{"compound": "GaAlAsSb", "space_group": "P3m1", "system": "Bi substituting for Sb (next to 4 Ga), 1 in 9", "method": "MACE-MPA-0 (machine-learned potential)", "energy of substitution [eV]": 0.5}
{"compound": "Tl2ReBr6", "space_group": "C2/m", "system": "point defect Se_{Br} (site 1 of 2), 1 out of 24", "method": "rVV10", "remark": "not the ground state", "energy of substitution [eV]": 1.3}
{"compound": "Nb2Te", "space_group": "C2/m", "system": "I substituting for Te (site 2 of 2), 1 in 12", "method": "SevenNet-l3i5 (machine-learned potential)", "energy of substitution [eV]": 0.7}
{"compound": "Cu3Au-type VIr3", "system": "point defect W_{V}, 1 out of 8", "method": "r2SCAN+SOC", "energy of substitution [eV]": 0.8}
{"compound": "Sn4PtS8Se2", "space_group": "P3m1", "system": "point defect Bi_{Se} (next to 3 Pt), 1 out of 6", "method": "optB88-vdW", "remark": "doubtful: it includes the strain energy of another functional's geometry", "energy of substitution [eV]": 0.7}
{"compound": "Ga8P7As", "space_group": "Fmm2", "system": "point defect Si_{Ga} (site 4 of 4), 1 out of 24", "method": "r2SCAN+D3(BJ)", "remark": "doubtful", "energy of substitution [eV]": 1.7}
{"compound": "zircon LuVO4", "system": "point defect In_{V}, 1 out of 6", "method": "SOGGA11", "remark": "doubtful: it includes the strain energy of another functional's geometry", "energy of substitution [eV]": 9.4}
{"compound": "RbYbO2", "space_group": "R-3m", "system": "point defect F_{O}, 1 out of 14", "method": "HSE06", "remark": "doubtful: it includes the strain energy of another functional's geometry", "energy of substitution [eV]": 1.5}
{"compound": "Zr6NO", "space_group": "P-31c", "system": "point defect P_{O}, 1 out of 4", "method": "SevenNet-0 (machine-learned potential)", "energy of substitution [eV]": 3.3}
{"compound": "CsLi2YBr6", "space_group": "P1", "system": "point defect Cd_{Li} (site 2 of 2), 1 out of 6", "method": "HSE06", "energy of substitution [eV]": 3.0}
{"compound": "Ta2Ru5Al3", "space_group": "P-1", "system": "Si substituting for Al (site 1 of 2), 1 in 9", "method": "PET-MAD-S 1.6 (machine-learned potential)", "energy of substitution [eV]": 0.3}
{"compound": "TiIrCuAl", "space_group": "F-43m", "system": "Pt substituting for Ir, 1 in 8", "method": "HSE06", "remark": "doubtful: it includes the strain energy of another functional's geometry", "energy of substitution [eV]": -0.3}